Simulation summary

Q: What does HSE06-D3(BJ)//r²SCAN+rVV10 with a CCSD(T) cluster correction give for the etch step (*Si)2(*SiBr)SiBr + HF(g) → (*Si)2(*SiBr)SiF + HBr(g) (HF replacing Br) on Si(100)-(2×1):Br with one Br per dimer atom (1.18 nm² surface cell) (remark: not checked against measurements)?
A: The initial-state adsorption energy E_ad (negative for binding) is -0.09 eV, the E(separated products) − E(separated reactants) is -0.05 eV, the energy of reaction from infinitely separated reactants to surface-bound products prior to desorption is -0.27 eV and the desorption energy of the gas-phase product is 0.23 eV.

Q: What does RPBE//r²SCAN+rVV10 give for the etch step (*O)3SiF + H2S(g) → (*O)2SiF(SH) + *OH (H2S breaking the Si-O back bond) on hydroxylated (101) face of α-cristobalite (SiO₂) bearing 4.9 Q³ silanols per nm² (1.63 nm² surface cell) (remark: not checked against measurements)?
A: The initial-state adsorption energy E_ad (negative for binding) is -0.18 eV, the energy of reaction (infinitely separated reactants to product) is 1.67 eV and the net energy change from non-interacting reactants to product at the preferred site among those tested is 0.87 eV.